DFT results

At the DD-PBE0 on HSE06 geometries level, silver at a substitutional site in diamond cubic Si [Fd3̄m] (charge 0, spin 1/2, about Cs symmetry, nucleus: Si with 4 Si at 2.35 to 2.36 Å, 6.71 Å from the atom with the most spin, mean of 2 alike) (remark: not the lowest state that a search found; not HSE06's ground state; may be spin-contaminated; sensitive to the k-mesh) shows a ∫(ρ↑ − ρ↓) dV over the atom's Voronoi cell of 0.029 electrons.